rev-vdW-DF2 predicts that O3(ads) → O2(ads) + O(ads) on Rh(111) with 1.3 nm⁻² of preadsorbed hexafluoroacetylacetonate (1.57 nm² cell, hfac: hexafluoroacetylacetonate) (remark: this method missed its lab check on clean surfaces' barriers; no saddle, as the path falls straight to the products; a reactant or product has no intact minimum) has an energy of the highest point on the proposed reaction path with respect to the isolated adsorbed products of 2.40 eV and an energy of the highest point on the proposed path relative to the gas-phase reactant of -2.78 eV.